First-principles data

compound	symmetry	case	theory	remark	result
gas-phase reaction AuCl(thf) → AuCl + THF	-	thf: tetrahydrofuran	a collision-limit estimate on r²SCAN-D4//PBE0-D3(BJ)	not checked against measurements	log10 of an upper bound on the high-pressure rate constant in s⁻¹ (200 °C) 1.7; log10 of an upper bound on the high-pressure rate constant in s⁻¹ (300 °C) 4.5; log10 of an upper bound on the high-pressure rate constant in s⁻¹ (400 °C) 6.4
gas-phase reaction GaH2I → GaH + HI	-	-	ωB97M-V//PBE0-D3(BJ)	not checked against measurements	activation enthalpy at 298 K (one step) 202.9 kJ/mol; Gibbs energy of activation at 298 K and 1 bar (one step) 200 kJ/mol; Gibbs energy of activation at 500 K and 1 bar (one step) 198 kJ/mol; Gibbs energy of activation at 700 K and 1 bar (one step) 197 kJ/mol
SrBi3	Pm-3m	-	PBEsol + Boltzmann transport with electron-phonon scattering	the same calculation in r2SCAN missed its lab check on Hall coefficients for a constant mean free path; without dispersion, so weakly bound layers or chains may lie too far apart	ordinary weak-field Hall coefficient at 295 K (negative if electron-like) 2.09 ×10⁻¹⁰ m³/C; phonon-limited Hall mobility at 295 K 9.8 cm²/(V s)
one Pb atom on free-standing pristine monolayer 1T-ZrS2	-	where it lands	r²SCAN+rVV10	this method missed its lab check	distance from the sheet's mid-plane 3.35 Å
amorphous Ga-Zn mixed oxide with a molar Ga-to-Zn ratio of 1:5	-	O atom (bonded to 1 Ga and 2 Zn at 1.84 to 1.95 Å), quenched structure 2, no defects	r²SCAN with semicore states	such values missed their lab check; a learned potential made the glass; the sign means little, as η is near 1	quadrupole coupling C_Q of ¹⁷O 4.63 MHz
the fifth transition state in the aqueous oxidation of the Ge-Si bond of GeH(OH)2-SiH3 (a cluster model of SiGe) by H2O2	-	3 further explicit waters, etchant at 1 mol/L, multistep oxidation; at this point: Ge-O forms, O-O breaks and 3 H transfers	ωB97M-V/SMD//B3LYP-D4	-	intrinsic atomic orbital charge on the central Ge 0.57 e; intrinsic atomic orbital charge on the leaving Si 1.02 e; Ge-O Wiberg bond order (forming bond) 0.23
Gd-substituted wurtzite GaN (16.7% cation-site substitution)	-	(0001) film, biaxial strain ε = -2%, one Ga₄₀Gd₈N₄₈ quasirandom cell, no domain walls	LDA	not checked against measurements	elastic constant C11 305 GPa; elastic constant C12 155 GPa; elastic constant C13 126 GPa; elastic constant C33 324 GPa; elastic constant C44 65 GPa
polar orthorhombic (Pca21) ZrO₂ with Zn on 3.12% of the cation sites and Mo on 3.12% of the cation sites	-	zero external stress, one Zr₃₀ZnMoO₆₄ SQS supercell, one domain, index 1 for the long axis and 3 for the polar axis, pointing along P relative to fluorite	r²SCAN+rVV10	not checked against measurements	elastic constant C11 329 GPa; elastic constant C22 366 GPa; elastic constant C33 360 GPa; elastic constant C23 118 GPa; elastic constant C13 93 GPa; elastic constant C12 124 GPa
gas-phase reaction Ir(allyl)(chd) → Ir(allyl) + chd	-	chd: 1,3-cyclohexadiene	a collision-limit estimate on r²SCAN-D4//PBE0-D3(BJ)	not checked against measurements	log10 of an upper bound on the high-pressure rate constant in s⁻¹ (200 °C) -16.5; log10 of an upper bound on the high-pressure rate constant in s⁻¹ (300 °C) -10.2; log10 of an upper bound on the high-pressure rate constant in s⁻¹ (400 °C) -5.8
N3≡Ga• dangling bond near the Si₃N₄/GaN polar-face interfaces	-	0.6 Å into the GaN from interface 1, the Ga face, (0001), of GaN against Si3N4, total charge 0, reaction: Ga-H + H′2 → Ga-H′ + HH′	r²SCAN	one path at one site in one model; the H2 is bound to the site; the end is hardly a minimum; not checked against measurements	energy of the final state relative to the neutral passivated site alone and H2 in the gas 1.53 eV
gas-phase reaction cyclo[CH2CH2CH2CHCH] → cyclo[CH2CH2CHCHCH] + H	-	-	RPBE//PBE0-D3(BJ)	not checked against measurements	reaction enthalpy at 298 K 317.5 kJ/mol
near-interface V_O in a Hf₀.₅Zr₀.₅O₂/SiO₂/Si(001) heterostructure	-	0.8 Å into the amorphous SiO2 from interface 3, the second interface of SiO2 with Hf0.5Zr0.5O2, at a site bonded to 1 Hf + 1 Si + 1 Zr	HSE06	one site in one model; the defect moves or rebonds away from this site	net spin moment (charge state 0) 0.00 μB; shortest distance across the vacancy, Hf-Zr (charge state 0) 3.36 Å
polar orthorhombic (Pca21) HfO2 with Be on 9.38% of the cation sites and compensating vacancies on 4.69% of the O sites	-	stress-free, one quasi-random Hf29Be3O61 cell	r²SCAN+rVV10	the polar phase is strongly distorted; a more distorted form of the stress-free polar phase is lower	mean Born effective charge of Be 2.11 e; mean Born effective charge of Hf 5.10 e; mean Born effective charge of O -2.53 e
aqueous cleavage of the Ge-O bond of Ge(OH)3-OSiH3 (a cluster model of SiGe's oxide) by HO2⁻ (keeping its O-O bond)	-	3 added explicit waters, c(etchant) = 1 mol/L, along the associative path	PBE0-D3(BJ)/SMD//B3LYP-D4	this method missed its lab check; the change with temperature is unreliable	log10 of the Eyring rate per bond in s⁻¹ (80 °C, 1 mol/L of etchant) 6.9
BuSH adsorbed on bare Si(100), with buckled dimers (p(2×2))	-	non-dissociative adsorption, θ = 0.85 nm⁻²	HSE06-D3//r²SCAN+rVV10	the same calculation in r2SCAN+rVV10 missed its lab check	adsorption energy (negative if bound) -1.70 eV
Al₃Ir	P6₃/mmc, #194	(101̄0) single crystal, in-plane transport perpendicular to [1̄21̄0], fully diffuse surface scattering (p = 0)	r²SCAN + a Boltzmann size-effect model	not checked against measurements; its bulk resistivity comes from a calculation that missed its lab check; the lattice has imaginary phonons at 295 K in one or more functionals	thin-film resistivity at 295 K (5 nm thick) 65.1 μΩ cm; thin-film resistivity at 295 K (10 nm thick) 51.8 μΩ cm; thin-film resistivity at 295 K (20 nm thick) 42.8 μΩ cm